Within OFR2, a neutral Rh-site vacancy (VRh) in Cu<sub>2</sub>RhSc (P4/mmm) (pure-element reservoirs, 32-atom supercell) (remark: doubtful: it includes the strain energy of another functional's geometry) is found to have a formation energy of 2.3 eV.
Within LDA, In substituting for Cd (next to 1 S and 3 Se) in MgCd5S2Se4 (R3) (1 in 10) (remark: doubtful: the moment doesn't fit the electron count, so bands are partly filled on this k-mesh) is found to have a net μ<sub>spin</sub> per cell of 0.670 Bohr magnetons and a highest spin moment of any atom of 0.121 Bohr magnetons.
Within OFR2, neutral Pt on the Zr site (PtZr) in Pt<sub>2</sub>Zr<sub>2</sub>Mg (P4/mbm) (30 atoms per supercell) is found to have a density of states within about 0.4 eV of the Fermi energy of 0.665 states/eV per atom.
A Na atom occupying a Li lattice site (NaLi) in WLiF<sub>6</sub> (Fm-3m) (on 1 of 4 sublattice sites) was studied in r²SCAN (remark: doubtful: the cells may differ in a second way, such as a distortion that only some of them made, so their differences needn't come from the stated change), where its lattice volume change on a per-atom basis equals -8.745 %.
Within GGA-PBEsol, the (1 0 0) surface plane of Zn<sub>3</sub>Ag<sub>2</sub>Au<sub>6</sub> (C2/m) (4.6 Å thick layer) is found to have a WF of 4.8 eV.
ordered GaSe<sub>0.75</sub>S<sub>0.25</sub> (Pmc2<sub>1</sub>) was studied in r²SCAN+D4, where its V/N equals 24 Å³ per atom.
Within r²SCAN+rVV10, the (0001) surface plane of Al<sub>2</sub>Ni<sub>2</sub>Co (R-3m) (9.7 Å thick layer) (remark: doubtful: it includes the strain energy of another functional's geometry) is found to have a γ<sub>surf</sub> of 2.1 J m⁻².
Within r²SCAN, a (0001) film of Al<sub>4</sub>Ir<sub>2</sub>Mn (approximately 13 Å thick, indexed in the ordered unit cell, with Ga on the outermost Al sites) is found to have a WF of 4.5 eV.
The (11-20) surface plane of GaCdSbSe (R3m) (6.5 Å thick layer) was studied in HSE, where its calculated direct band gap equals 1.682 eV.
Within r²SCAN+rVV10, a Pt atom occupying a Ru lattice site (PtRu) (next to 5 Ni, 3 Ru and 6 Si) in NiRuSi (P3m1) (25% Pt doping) is found to have a density of states within about 0.4 eV of the Fermi energy of 0.525 states/eV per atom.
An Ag atom occupying a Sn lattice site (AgSn) in A15 SnNb<sub>3</sub> (Pm-3n) (on 1 of 8 sublattice sites) was studied in r²SCAN+SOC, where its energy of substitution equals 2.0 eV.
Sn<sub>3</sub>Pd<sub>6</sub>Sr<sub>3</sub>AsP<sub>2</sub> (Fmm2) was studied in PET-MAD-S 1.6 (machine-learned potential), where its transverse acoustic velocity v<sub>T</sub> in polycrystalline form equals 1.927 km/s and its elastic-constant Debye temperature T<sub>D</sub> equals 232.9 K.